First-principles data

Formula	Case	Functional	Nearest O neighbour distance from the Zr solute [angstrom]	net atomic charge of the Zr solute (Bader) [e]	Volume of the Voronoi polyhedron around the Zr solute [Å^3]
Zr substituting for Hf at the (-111) twin boundary in monoclinic HfO2	most stable site, charge 0, one solute atom per 1.32 nm²	DFT-r2SCAN	2.09	2.67	10.0